DFT results

DFT-r2SCAN run on tetragonal BeZnSn2As4 (I-42m, #121) finished: mean on-site interatomic force constant (IFC) for Be = 111 N/m, mean on-site interatomic force constant (IFC) for Zn = 99 N/m, mean on-site interatomic force constant (IFC) for Sn = 172 N/m, mean on-site interatomic force constant (IFC) for As = 158 N/m
DFT-r2SCAN run on hexagonal LaPt2B (P6222, #180) finished: mean on-site interatomic force constant (IFC) for La = 115 N/m, mean on-site interatomic force constant (IFC) for Pt = 127 N/m, mean on-site interatomic force constant (IFC) for B = 165 N/m
DFT-r2SCAN run on Ni3Ti-type TiPd3 finished: mean on-site interatomic force constant (IFC) for Ti = 92 N/m, mean on-site interatomic force constant (IFC) for Pd = 152 N/m
DFT-r2SCAN run on tetragonal GaSbO4 (I41md, #109) finished: mean on-site interatomic force constant (IFC) for Ga = 268 N/m, mean on-site interatomic force constant (IFC) for Sb = 585 N/m, mean on-site interatomic force constant (IFC) for O = 261 N/m
r2SCAN+U run on CaZnNiF6 (P42nm) finished: mean on-site interatomic force constant (IFC) for Ca = 173 N/m, mean on-site interatomic force constant (IFC) for Zn = 165 N/m, mean on-site interatomic force constant (IFC) for Ni = 219 N/m, mean on-site interatomic force constant (IFC) for F = 107 N/m
DFT-r2SCAN run on tetragonal SrFe2As2 (I4/mmm, #139) finished: mean on-site interatomic force constant (IFC) for Sr = 50 N/m, mean on-site interatomic force constant (IFC) for Fe = 132 N/m, mean on-site interatomic force constant (IFC) for As = 135 N/m
r2SCAN+rVV10 run on hexagonal MoTe2 (P-6m2, #187) finished: mean on-site interatomic force constant (IFC) for Mo = 269 N/m, mean on-site interatomic force constant (IFC) for Te = 160 N/m
DFT-r2SCAN run on hexagonal Gd3MnAlS7 (P63, #173) finished: mean on-site interatomic force constant (IFC) for Gd = 114 N/m, mean on-site interatomic force constant (IFC) for Mn = 82 N/m, mean on-site interatomic force constant (IFC) for Al = 216 N/m, mean on-site interatomic force constant (IFC) for S = 120 N/m
DFT-r2SCAN run on ZrIr (Cmcm) finished: mean on-site interatomic force constant (IFC) for Zr = 175 N/m, mean on-site interatomic force constant (IFC) for Ir = 140 N/m
r2SCAN+rVV10 run on tetragonal NdTeCl (P4/nmm, #129) finished: mean on-site interatomic force constant (IFC) for Nd = 99 N/m, mean on-site interatomic force constant (IFC) for Te = 85 N/m, mean on-site interatomic force constant (IFC) for Cl = 83 N/m
DFT-r2SCAN run on spinel MgAl2S4 finished: mean on-site interatomic force constant (IFC) for Mg = 124 N/m, mean on-site interatomic force constant (IFC) for Al = 137 N/m, mean on-site interatomic force constant (IFC) for S = 150 N/m
DFT-r2SCAN run on monoclinic RbZn(HSeO3)2Br (P2/c, #13) finished: mean on-site interatomic force constant (IFC) for Rb = 33 N/m, mean on-site interatomic force constant (IFC) for Zn = 132 N/m, mean on-site interatomic force constant (IFC) for H = 221 N/m, mean on-site interatomic force constant (IFC) for Se = 549 N/m, mean on-site interatomic force constant (IFC) for Br = 50 N/m, mean on-site interatomic force constant (IFC) for O = 277 N/m